Simulation summary

We ran r²SCAN+rVV10 on O-covered Cu(100) at a coverage of 1.0 O atoms/nm², starting from the clean surface (1.01 nm² slab cell) (remark: from a provisional projection) and found that its ICOHP_avg,before of retained Cu–Cu back bonds for surface Cu that ends up bonded to 1 added O is -0.91 eV and its back-bond strength as mean ICOHP after modification, intact Cu–Cu bonds of surface Cu bonded to 1 added O is -0.79 eV.